DFT results

compound  symmetry  theory  remark  ΔE$_{f}$ [eV/atom]  expt.
Hg4 Mg3 S2 Se5  R3m, No. 160  AM05  -  -0.70  -
CoTe2  Pa-3  SevenNet-l3i5 (machine-learned potential)  doubtful: it includes the strain energy of another functional's geometry  -0.19  CoTe2 (Pnnm): formation enthalpy -19.5 kcal/mol (measured at 603-723 K, corrected to 298 K with estimated heat capacity change, emf cell)
Al2S3  Cc  DFT-LDA  doubtful: it includes the strain energy of another functional's geometry  -1.16  Al2S3 (P61): formation enthalpy -1.5 eV/atom (298 K, combustion microbomb calorimetry)
lead scandium niobate  P4/mmm, No. 123  SevenNet-0 (machine-learned potential)  -  -2.25  -